Calculated properties

Formula	Space group	System	Method	Remark	Conduction band minimum below the vacuum level [eV]
BSe	-	neutral missing selenium atom in a sheet, supercell size: 36 atoms	PBEsol	-	3.96
orthorhombic ordered Sn0.25Si0.25Ge0.5(110) slab	No. 44	11.8 Å slab, dangling bonds saturated with H	HSE12	-	3.18
monoclinic BaCuBiSe3(010) slab	No. 11	4.2 Å thin film	r2SCAN+SOC	-	3.14
CdHgTe2	I-42d	(110) surface, 9.2 Å film	BLYP	-	3.71
CaMgGe	Pnma	(100) surface, 11.1 Å film	r2SCAN	-	1.75
GeP	-	As substituting for P in a sheet, 1 in 18	LDA	-	4.70
Pd2GeO6	-	neutral O vacancy (next to 1 Ge and 2 Pd) in a sheet, 27-atom cell	r2SCAN	doubtful	6.58
GaI2	C2	(100) surface, 8.2 Å film	r2SCAN+rVV10	-	3.60
rhombohedral ordered AlP0.4As0.2Sb0.4(11-20) slab	No. 160	8.2 Å thin film	r2SCAN	-	4.17
cubic KBaSb(110) slab	No. 216	17.3 Å thin film	HSE06	-	2.01
orthorhombic Ag2GeSSe2(010) slab	No. 36	3.6 Å thin film	r2SCAN+rVV10	-	3.72
rhombohedral NaGdSe2(11-20) slab	No. 166	4.1 Å thin film	HSEsol	-	2.58
triclinic InSb2Se(010) slab	No. 2	7.0 Å thin film	LDA	-	3.88
MgHgTe2	I-42d	(110) surface, 13.7 Å film	LDA	-	4.29
trigonal TlSbTeO6(11-20) slab	No. 149	10.6 Å thin film	HISS	-	4.45
monoclinic K2CN2(100) slab	No. 12	8.1 Å thin film	PBEsol	-	1.28
tetragonal Ge3Si2C(100) slab	No. 119	3.7 Å slab, dangling bonds saturated with H	HSE06	-	3.05
tetragonal TlInF3(100) slab	No. 139	6.5 Å thin film	vdW-DF2	-	3.72
CsO4Br	I41/amd	(001) surface, 14.8 Å film	HSE06	-	2.67
Sb4Se3Te3	-	sheet	PBEsol	doubtful	4.59
SrRhF6	R-3m	(11-20) surface, 3.6 Å film	HISS	doubtful: this k-mesh is coarse for a metal	6.29
Sn2STe	Pmc21	(010) surface, 4.6 Å film	r2SCAN	-	3.86
ordered Sn0.75Ge0.25SSe	-	neutral missing selenium atom (site 1 of 4) in a sheet, supercell size: 36 atoms	HSE06	-	4.92
Sc3AuO6	P-1	(100) surface, 9.6 Å film	MS-B86bl	-	3.08